the gas-phase protolysis Co(Me-amd)2 + N2H4 → Co(Me-amd)(NH2NH) + HMe-amd (HMe-amd: N,N'-dimethylacetamidine, Me-amd: N,N'-dimethylacetamidinate) was studied in ωB97X-D3(BJ) (remark: a ground state's spin is unsure), where its newly formed Co–N bond distance in product 1 equals 1.85 Å, its Mayer bond order of the new Co-N bond in the first product equals 1.08 and its q_Co (Hirshfeld, product 1) equals 0.35 e.